Calculated properties

Formula	Symmetry	Theory	E(VB) − E(VB−1) [eV]
NaTiO(PO4)	P21/c	r²SCAN	0.00
Zr₂Ni₂AlSb	I4̄2d, No. 122	r²SCAN	0.00